Simulation summary

r²SCAN gives a neutral Sb-on-Cu antisite in PdCu4Sb in F-43m (24-atom cell, from the pure elements) a formation energy of 0.55 eV.

PET-OMat-S (machine-learned potential) gives a neutral Sn vacancy in SrSnS2 in Pmn21 (32-atom cell, from the pure elements) a formation energy of 0.95 eV.